First-principles data

alpha-quartz SiO2 [P3221], P on Si's site next to a vacancy of Si, net spin 1 μB at charge 0 and 0 μB at charge -1, in a metastable form at charge -1; HISS (remark: such values missed their lab check); E_em^vert (e⁻ capture, initial q = 0) 1.46 eV; vertical optical ionization energy, electron to the conduction band, initial charge state -1 6.03 eV; vertical emission energy for radiative hole capture at charge state -1 2.95 eV; vertical valence-band-to-defect transition energy, initial charge 0 7.51 eV